According to DFT-r2SCAN, a (102)-oriented surface of ZnGa₂SiAs₄ in No. 121 has a r2SCAN molecular adsorption energy of NH₃ of -1.55 eV.